DFT results

Calculations on Ba$_3$SrCu$_8$Te$_8$ (No. 6) with DFT-r2SCAN yield a formation energy of -0.8 eV/atom.
With DFT-r2SCAN, we obtain for CsAgGeF$_6$ (No. 216) a hole self-trapping energy of 1.37 eV and a depth of the self-trapped hole's level of 2.93 eV.
With DFT-HSE06, we obtain for HfSn$_3$O$_8$ (No. 65) a theoretical least direct gap of 3.71 eV and a theoretical band gap with spin-orbit coupling of 3.72 eV.
Calculations on SrPt$_3$O$_6$ (No. 65) with DFT-r2SCAN yield a volume of 12 Å³/atom.
Calculations on K$_6$Bi$_2$O (No. 12) with r2SCAN+rVV10 yield a formation energy of -0.7 eV/atom.
With DFT-r2SCAN, we obtain for the (100) surface plane of NaCaBiMoO6 (Pna21, orthorhombic) a surface energy of 0.3 J/m2.
Calculations on LiHfPd (No. 129) with DFT-r2SCAN yield a magnetic moment of 0.0 μB/atom.
With HSE06 with spin-orbit coupling, we obtain for Na2Cu2MgZnTe4 (Pm) an excess of the least direct gap over the band gap by HSE06 with spin-orbit coupling of 0.00 eV and a narrowing of HSE06's band gap by spin-orbit coupling of 0.22 eV.